{"formula": "Hf4Zr3SbO16", "sg": "P1", "case": "(-212) surface", "xc": "r2SCAN", "surface energy [J/m2]": 1.33}
{"formula": "AgSbTe2", "sg": "P4/mmm", "case": "(210) surface", "xc": "r2SCAN+rVV10", "work function [eV]": 4.62}